First-principles data

Within r2SCAN+rVV10, a (010) slab of cesium barium titanium selenide (Cs₂BaTiSe₅) [#62] is found to have a γ_surf of 0.22 J/m².
Within DFT (r2SCAN), the (211) B₂S surface [#141] is found to have a γ_surf of 1.64 J/m².